Calculated properties

gas-phase oxidative addition Rh(hfac)(CO)2 + CH3OH → RhH(CH3O)(hfac)(CO)2, hfac: hexafluoroacetylacetonate by transition-state theory with Eckart tunneling on ωB97M-V//ωB97X-D3(BJ) (remark: this method missed its lab check on rates; may be far slower at low pressure) => log₁₀[k∞(100 °C)/(cm³ molec⁻¹ s⁻¹)] -38.5, log₁₀[k∞(200 °C)/(cm³ molec⁻¹ s⁻¹)] -33.4, log₁₀[k∞(300 °C)/(cm³ molec⁻¹ s⁻¹)] -30.1, log₁₀[k∞(400 °C)/(cm³ molec⁻¹ s⁻¹)] -27.7
gas-phase reaction MoO2(acac)2 + SiH3NHSiH3 → MoO(N(SiH3)2)(acac)2(OH), second reactant: a molecular model of an imide bridge; surface modeled: silicon nitride; acac: acetylacetonate by transition-state theory with Eckart tunneling on PBE0-D3(BJ)//ωB97X-D3(BJ) (remark: not checked against measurements; part of the path wasn't followed, so the barrier may be higher) => log₁₀[k∞(100 °C)/(cm³ molec⁻¹ s⁻¹)] -32.4, log₁₀[k∞(200 °C)/(cm³ molec⁻¹ s⁻¹)] -29.2, log₁₀[k∞(300 °C)/(cm³ molec⁻¹ s⁻¹)] -27.0, log₁₀[k∞(400 °C)/(cm³ molec⁻¹ s⁻¹)] -25.4
TiCl3F + HCl → TiCl4 + HF (gas-phase protonolysis) by transition-state theory with Eckart tunneling on r2SCAN-D4//ωB97X-D3(BJ) (remark: the same calculation in ωB97M-V missed its lab check on rates) => log₁₀[k∞(100 °C)/(cm³ molec⁻¹ s⁻¹)] -19.8, log₁₀[k∞(200 °C)/(cm³ molec⁻¹ s⁻¹)] -18.4, log₁₀[k∞(300 °C)/(cm³ molec⁻¹ s⁻¹)] -17.5, log₁₀[k∞(400 °C)/(cm³ molec⁻¹ s⁻¹)] -16.8
gas-phase ligand exchange between AlH(CH3)Cl and SiH4 to form AlH2Cl and SiH3CH3 by transition-state theory with Eckart tunneling on CCSD(T)//ωB97X-D3(BJ) (remark: not checked against measurements) => log₁₀[k∞(100 °C)/(cm³ molec⁻¹ s⁻¹)] -29.3, log₁₀[k∞(200 °C)/(cm³ molec⁻¹ s⁻¹)] -26.0, log₁₀[k∞(300 °C)/(cm³ molec⁻¹ s⁻¹)] -23.9, log₁₀[k∞(400 °C)/(cm³ molec⁻¹ s⁻¹)] -22.3
gas-phase ligand exchange between TaHCl4 and SiH4 to form TaH2Cl3 and SiH3Cl by transition-state theory with Eckart tunneling on ωB97M-V//ωB97X-D3(BJ) (remark: not checked against measurements) => log₁₀[k∞(100 °C)/(cm³ molec⁻¹ s⁻¹)] -26.0, log₁₀[k∞(200 °C)/(cm³ molec⁻¹ s⁻¹)] -23.4, log₁₀[k∞(300 °C)/(cm³ molec⁻¹ s⁻¹)] -21.6, log₁₀[k∞(400 °C)/(cm³ molec⁻¹ s⁻¹)] -20.4
the gas-phase protolysis WCl6 + HBr → WBrCl5 + HCl by transition-state theory with Eckart tunneling on PBE0-D3(BJ)//ωB97X-D3(BJ) (remark: the same calculation in ωB97M-V missed its lab check on rates) => log₁₀[k∞(100 °C)/(cm³ molec⁻¹ s⁻¹)] -28.0, log₁₀[k∞(200 °C)/(cm³ molec⁻¹ s⁻¹)] -24.7, log₁₀[k∞(300 °C)/(cm³ molec⁻¹ s⁻¹)] -22.5, log₁₀[k∞(400 °C)/(cm³ molec⁻¹ s⁻¹)] -20.9
gas-phase oxidative addition of PH3 to RhCl(CO)2 to form RhH(PH2)Cl(CO)2 by transition-state theory with Eckart tunneling on r2SCAN-D4//ωB97X-D3(BJ) (remark: the same calculation in ωB97M-V missed its lab check on rates; overstated, as the saddle lies below the reactants; may be far slower at low pressure; the pair may be trapped as a complex) => log₁₀[k∞(100 °C)/(cm³ molec⁻¹ s⁻¹)] -9.4, log₁₀[k∞(200 °C)/(cm³ molec⁻¹ s⁻¹)] -9.4, log₁₀[k∞(300 °C)/(cm³ molec⁻¹ s⁻¹)] -9.7, log₁₀[k∞(400 °C)/(cm³ molec⁻¹ s⁻¹)] -10.1
gas-phase ligand exchange between MoH3Cl2 and SiH4 to form MoH4Cl and SiH3Cl by transition-state theory with Eckart tunneling on PW6B95-D3(BJ)//ωB97X-D3(BJ) (remark: not checked against measurements; a lower saddle may exist) => log₁₀[k∞(100 °C)/(cm³ molec⁻¹ s⁻¹)] -21.9, log₁₀[k∞(200 °C)/(cm³ molec⁻¹ s⁻¹)] -20.1, log₁₀[k∞(300 °C)/(cm³ molec⁻¹ s⁻¹)] -18.8, log₁₀[k∞(400 °C)/(cm³ molec⁻¹ s⁻¹)] -18.0
gas-phase reaction of MoOF4 with (CH3)3CNH2 giving MoO((CH3)3CNH)F3 and HF by transition-state theory with Eckart tunneling on PBE0-D3(BJ)//ωB97X-D3(BJ) (remark: the same calculation in ωB97M-V missed its lab check on rates) => log₁₀[k∞(100 °C)/(cm³ molec⁻¹ s⁻¹)] -18.1, log₁₀[k∞(200 °C)/(cm³ molec⁻¹ s⁻¹)] -17.4, log₁₀[k∞(300 °C)/(cm³ molec⁻¹ s⁻¹)] -17.0, log₁₀[k∞(400 °C)/(cm³ molec⁻¹ s⁻¹)] -16.7
SiBr2(OH)2 + H2O → SiBr(OH)3 + HBr (gas-phase protonolysis) by transition-state theory with Eckart tunneling on PBE0-D3(BJ)//ωB97X-D3(BJ) (remark: the same calculation in ωB97M-V missed its lab check on rates; part of the path wasn't followed, so the barrier may be higher) => log₁₀[k∞(100 °C)/(cm³ molec⁻¹ s⁻¹)] -21.4, log₁₀[k∞(200 °C)/(cm³ molec⁻¹ s⁻¹)] -19.9, log₁₀[k∞(300 °C)/(cm³ molec⁻¹ s⁻¹)] -18.9, log₁₀[k∞(400 °C)/(cm³ molec⁻¹ s⁻¹)] -18.2
silyl-transfer reaction Ga(CH3)3 + Si2Cl6 → Ga(SiCl3)(CH3)2 + SiCl3CH3 in the gas phase by transition-state theory with Eckart tunneling on ωB97M-V//ωB97X-D3(BJ) (remark: not checked against measurements) => log₁₀[k∞(100 °C)/(cm³ molec⁻¹ s⁻¹)] -31.4, log₁₀[k∞(200 °C)/(cm³ molec⁻¹ s⁻¹)] -28.1, log₁₀[k∞(300 °C)/(cm³ molec⁻¹ s⁻¹)] -25.8, log₁₀[k∞(400 °C)/(cm³ molec⁻¹ s⁻¹)] -24.2
ReF6 + HCOOH → Re(HCOO)F5 + HF (gas-phase protonolysis) by transition-state theory with Eckart tunneling on PBE0-D3(BJ)//ωB97X-D3(BJ) (remark: the same calculation in ωB97M-V missed its lab check on rates; strong spin-orbit coupling is left out) => log₁₀[k∞(100 °C)/(cm³ molec⁻¹ s⁻¹)] -21.4, log₁₀[k∞(200 °C)/(cm³ molec⁻¹ s⁻¹)] -20.1, log₁₀[k∞(300 °C)/(cm³ molec⁻¹ s⁻¹)] -19.1, log₁₀[k∞(400 °C)/(cm³ molec⁻¹ s⁻¹)] -18.5
the gas-phase oxygen transfer Pt(CH2CHCH2)2 + N2O → PtO(CH2CHCH2)2 + N2 by transition-state theory with Eckart tunneling on PW6B95-D3(BJ)//ωB97X-D3(BJ) (remark: the same calculation in ωB97M-V missed its lab check on rates; a far lower saddle may exist) => log₁₀[k∞(100 °C)/(cm³ molec⁻¹ s⁻¹)] -40.2, log₁₀[k∞(200 °C)/(cm³ molec⁻¹ s⁻¹)] -34.3, log₁₀[k∞(300 °C)/(cm³ molec⁻¹ s⁻¹)] -30.4, log₁₀[k∞(400 °C)/(cm³ molec⁻¹ s⁻¹)] -27.6
the gas-phase protolysis Ti(NH2)CpCl2 + NH3 → Ti(NH2)2CpCl + HCl by transition-state theory with Eckart tunneling on r2SCAN-D4//ωB97X-D3(BJ) (remark: the same calculation in ωB97M-V missed its lab check on rates) => log₁₀[k∞(100 °C)/(cm³ molec⁻¹ s⁻¹)] -23.0, log₁₀[k∞(200 °C)/(cm³ molec⁻¹ s⁻¹)] -20.9, log₁₀[k∞(300 °C)/(cm³ molec⁻¹ s⁻¹)] -19.5, log₁₀[k∞(400 °C)/(cm³ molec⁻¹ s⁻¹)] -18.5
gas-phase ligand exchange between GeH3Cl and AlH3 to form GeH4 and AlH2Cl by transition-state theory with Eckart tunneling on PBE0-D3(BJ)//ωB97X-D3(BJ) (remark: not checked against measurements; overstated, as the saddle lies below the reactants) => log₁₀[k∞(100 °C)/(cm³ molec⁻¹ s⁻¹)] -11.2, log₁₀[k∞(200 °C)/(cm³ molec⁻¹ s⁻¹)] -11.5, log₁₀[k∞(300 °C)/(cm³ molec⁻¹ s⁻¹)] -11.7, log₁₀[k∞(400 °C)/(cm³ molec⁻¹ s⁻¹)] -11.8
gas-phase ligand exchange between Ti(CH3)2Cl2 and Al(CH3)3 to form Ti(CH3)3Cl and Al(CH3)2Cl by transition-state theory with Eckart tunneling on PBE0-D3(BJ)//ωB97X-D3(BJ) (remark: not checked against measurements; a lower saddle may exist; overstated, as the saddle lies below the reactants) => log₁₀[k∞(100 °C)/(cm³ molec⁻¹ s⁻¹)] -11.9, log₁₀[k∞(200 °C)/(cm³ molec⁻¹ s⁻¹)] -12.4, log₁₀[k∞(300 °C)/(cm³ molec⁻¹ s⁻¹)] -12.9, log₁₀[k∞(400 °C)/(cm³ molec⁻¹ s⁻¹)] -13.1
GeCl4 + CH3CH2OH → GeCl3OCH2CH3 + HCl (gas-phase protonolysis) by transition-state theory with Eckart tunneling on ωB97M-V//ωB97X-D3(BJ) (remark: this method missed its lab check on rates) => log₁₀[k∞(100 °C)/(cm³ molec⁻¹ s⁻¹)] -23.5, log₁₀[k∞(200 °C)/(cm³ molec⁻¹ s⁻¹)] -21.6, log₁₀[k∞(300 °C)/(cm³ molec⁻¹ s⁻¹)] -20.4, log₁₀[k∞(400 °C)/(cm³ molec⁻¹ s⁻¹)] -19.5
gas-phase abstraction pathway from IrCl(CO)3 + SiCl3 to Ir(CO)3 + SiCl4 by transition-state theory with Eckart tunneling on r2SCAN-D4//ωB97X-D3(BJ) (remark: not checked against measurements; overstated, as the saddle lies below the reactants; strong spin-orbit coupling is left out) => log₁₀[k∞(100 °C)/(cm³ molec⁻¹ s⁻¹)] -9.7, log₁₀[k∞(200 °C)/(cm³ molec⁻¹ s⁻¹)] -10.3, log₁₀[k∞(300 °C)/(cm³ molec⁻¹ s⁻¹)] -11.2, log₁₀[k∞(400 °C)/(cm³ molec⁻¹ s⁻¹)] -11.9
the gas-phase abstraction HfCl4 + GeH3 → HfCl3 + GeH3Cl by transition-state theory with Eckart tunneling on CCSD(T)//ωB97X-D3(BJ) (remark: not checked against measurements; a lower saddle may exist; strong spin-orbit coupling is left out; its basis overbinds saddles with such heavy atoms, so the barrier is probably too low) => log₁₀[k∞(100 °C)/(cm³ molec⁻¹ s⁻¹)] -23.4, log₁₀[k∞(200 °C)/(cm³ molec⁻¹ s⁻¹)] -21.3, log₁₀[k∞(300 °C)/(cm³ molec⁻¹ s⁻¹)] -19.8, log₁₀[k∞(400 °C)/(cm³ molec⁻¹ s⁻¹)] -18.8
gas-phase reaction Si(CH3)3(N(CH3)2) + PH3 → CH3N(CH3)Si(CH3)2PH2 + CH4 by transition-state theory with Eckart tunneling on r2SCAN-D4//ωB97X-D3(BJ) (remark: the same calculation in ωB97M-V missed its lab check on rates) => log₁₀[k∞(100 °C)/(cm³ molec⁻¹ s⁻¹)] -48.6, log₁₀[k∞(200 °C)/(cm³ molec⁻¹ s⁻¹)] -41.4, log₁₀[k∞(300 °C)/(cm³ molec⁻¹ s⁻¹)] -36.7, log₁₀[k∞(400 °C)/(cm³ molec⁻¹ s⁻¹)] -33.3
the gas-phase ligand exchange TiH(CH3)Cp2 + SiH4 → TiH2Cp2 + SiH3CH3 by transition-state theory with Eckart tunneling on PBE0-D3(BJ)//ωB97X-D3(BJ) (remark: not checked against measurements) => log₁₀[k∞(100 °C)/(cm³ molec⁻¹ s⁻¹)] -21.5, log₁₀[k∞(200 °C)/(cm³ molec⁻¹ s⁻¹)] -20.2, log₁₀[k∞(300 °C)/(cm³ molec⁻¹ s⁻¹)] -19.3, log₁₀[k∞(400 °C)/(cm³ molec⁻¹ s⁻¹)] -18.6
gas-phase abstraction pathway from SiH(CH3)3 + CH3 to SiH(CH2)(CH3)2 + CH4 by transition-state theory with Eckart tunneling on CCSD(T)//ωB97X-D3(BJ) (remark: this method's rates of abstraction were about tenfold off measurements) => log₁₀[k∞(100 °C)/(cm³ molec⁻¹ s⁻¹)] -19.0, log₁₀[k∞(200 °C)/(cm³ molec⁻¹ s⁻¹)] -17.8, log₁₀[k∞(300 °C)/(cm³ molec⁻¹ s⁻¹)] -17.0, log₁₀[k∞(400 °C)/(cm³ molec⁻¹ s⁻¹)] -16.3
the gas-phase protolysis Ir(cod)Cp + CH3OH → Ir(CH3O)(cod) + CpH, cod: 1,5-cyclooctadiene by transition-state theory with Eckart tunneling on PBE0-D3(BJ)//ωB97X-D3(BJ) (remark: the same calculation in ωB97M-V missed its lab check on rates) => log₁₀[k∞(100 °C)/(cm³ molec⁻¹ s⁻¹)] -34.6, log₁₀[k∞(200 °C)/(cm³ molec⁻¹ s⁻¹)] -29.0, log₁₀[k∞(300 °C)/(cm³ molec⁻¹ s⁻¹)] -25.5, log₁₀[k∞(400 °C)/(cm³ molec⁻¹ s⁻¹)] -23.3
the gas-phase insertion Nb(CH3)3Cl2 + SiCl2 → Nb(SiCl2CH3)(CH3)2Cl2 by transition-state theory with Eckart tunneling on PBE0-D3(BJ)//ωB97X-D3(BJ) (remark: the same calculation in ωB97M-V missed its lab check on rates; a lower saddle may exist; may be far slower at low pressure) => log₁₀[k∞(100 °C)/(cm³ molec⁻¹ s⁻¹)] -16.4, log₁₀[k∞(200 °C)/(cm³ molec⁻¹ s⁻¹)] -16.0, log₁₀[k∞(300 °C)/(cm³ molec⁻¹ s⁻¹)] -15.8, log₁₀[k∞(400 °C)/(cm³ molec⁻¹ s⁻¹)] -15.6